Simulation summary

| crystal | case | theory | remark | N 1s binding energy (referenced to the vacuum level of the adsorbate-free surface, calibrated to one measured line) [eV] | ΔBE(N 1s) vs. the substrate peak [eV] | N 1s CLS in the initial-state approximation, relative to the substrate peak [eV] | final-state relaxation term in BE(N 1s) − BE(substrate N 1s) [eV] |
|---|---|---|---|---|---|---|---|
| clean AlN(10-10) surface | N atom (in C4H12N2Sn; bonded to 2 C and Sn) of reacted Sn(NMe2)4 (split into C4H12N2Sn (on Al and N), C2H6N (on Al and N) and C2H6N (on Al)), 0.59 nm⁻² coverage | r2SCAN ΔSCF on r2SCAN+rVV10 geometries | its lab check passed, but had no case like this; other products may be lower | 402.02 | 0.91 | 0.48 | 0.43 |